First-principles data

Q: What does hybrid DFT (HSE06) give for CaTiGa (P4/nmm)?
A: The density of states within about 0.2 eV of the Fermi energy is 0.367 states/eV per atom, the Hill-averaged shear modulus G_H is 30.76 GPa, the aggregate Young's modulus Y (VRH) is 77.18 GPa, the C11 is 120.6 GPa, the C12 is 7.84 GPa and the C13 is 36.96 GPa.

Task: estimate the DFT-PBEsol result for Hg1 Mg3 Mn2 Te6 (P3m1) (remark: not the ground state; without LO-TO splitting).
Answer: highest Γ-point phonon frequency 273 cm-1